Simulation summary

Compound, Symmetry, Theory, Band gap Eg neglecting spin-orbit coupling (r2SCAN) [eV]
triclinic C12H12BF2N3O, "P-1, no. 2", r2SCAN, 2.73
triclinic LiBrCl4, "P-1, no. 2", r2SCAN, 2.30